Calculated properties

Within r2SCAN+rVV10, cubic double perovskite AuBiCs2Br6 is found to have a D_calc of 5.41 g/cc, a decomposition energy (negative if stable) of 79 meV atom⁻¹ and a crystal binding energy relative to isolated atoms of 2.86 eV/atom. Experimentally, Al3Na4Si3O12Cl (P-43n) has a density of 2.3 g/cm³ (sodalite, calculated from X-ray cell). Within r2SCAN+rVV10, sodalite (Al3Na4Si3O12Cl) is found to have a D_calc of 2.33 g/cc, a decomposition energy (negative if stable) of -14 meV atom⁻¹ and a crystal binding energy relative to isolated atoms of 5.80 eV/atom. Within rev-vdW-DF2, monoclinic AsTeCl (C2/m, monoclinic) is found to have a D_calc of 4.91 g/cc and a decomposition energy (negative if stable) of 42 meV atom⁻¹. MgAuSb (P63mc) was studied in PBE, where its D_calc equals 8.12 g/cc, its decomposition energy (negative if stable) equals 93 meV atom⁻¹, its crystal binding energy relative to isolated atoms equals 2.75 eV/atom and its density of states at the Fermi level equals 0.24 per eV per atom. Within r2SCAN, rhombohedral Hf4BSe3 (R3m, rhombohedral) is found to have a D_calc of 11.02 g/cc, a decomposition energy (negative if stable) of 36 meV atom⁻¹, a crystal binding energy relative to isolated atoms of 6.13 eV/atom and a density of states at the Fermi level of 0.38 per eV per atom. hexagonal Mo3BaS3 (P6_3/m, hexagonal) was studied in r2SCAN+rVV10, where its D_calc equals 6.09 g/cc, its decomposition energy (negative if stable) equals 70 meV atom⁻¹, its crystal binding energy relative to isolated atoms equals 5.30 eV/atom and its density of states at the Fermi level equals 0.31 per eV per atom. Within r2SCAN+rVV10, trigonal GaCa2Si3 (P3m1, trigonal) is found to have a D_calc of 3.14 g/cc, a decomposition energy (negative if stable) of 37 meV atom⁻¹, a crystal binding energy relative to isolated atoms of 4.11 eV/atom and a density of states at the Fermi level of 0.33 per eV per atom. Within r2SCAN+rVV10, trigonal CdBa2Na6O6 (P-31m, trigonal) is found to have a D_calc of 4.45 g/cc, a decomposition energy (negative if stable) of 68 meV atom⁻¹ and a crystal binding energy relative to isolated atoms of 3.69 eV/atom. NaIrSn4 (I4/mcm) was studied in r2SCAN, where its D_calc equals 7.75 g/cc, its decomposition energy (negative if stable) equals 64 meV atom⁻¹, its crystal binding energy relative to isolated atoms equals 3.72 eV/atom and its density of states at the Fermi level equals 0.22 per eV per atom. Within r2SCAN+rVV10, monoclinic RbBr3 (P2/m, monoclinic) is found to have a D_calc of 3.36 g/cc, a decomposition energy (negative if stable) of 64 meV atom⁻¹ and a crystal binding energy relative to isolated atoms of 2.32 eV/atom. Within r2SCAN+rVV10, CsYBr3 (P63/mmc) is found to have a D_calc of 4.43 g/cc, a decomposition energy (negative if stable) of 60 meV atom⁻¹, a crystal binding energy relative to isolated atoms of 3.88 eV/atom and a density of states at the Fermi level of 0.32 per eV per atom. hexagonal RhCuO2 (P6_3/mmc, hexagonal) was studied in r2SCAN, where its D_calc equals 7.04 g/cc and its crystal binding energy relative to isolated atoms equals 4.56 eV/atom.